Computed values

r²SCAN+rVV10 gives a Cl atom (in Cl2P; bonded to P) of reacted PCl3 (split into Cl2P (on Ir and O) and Cl (on Ir)) on 0.25 ML O(fcc)/Ir(111)-(2×2) (surface coverage 0.98 nm⁻²) (remark: other products may be lower) a length of the Cl–P bond of 2.01 Å and a height along the surface normal, measured from the adsorbate-free slab's topmost heavy atom of 2.7 Å.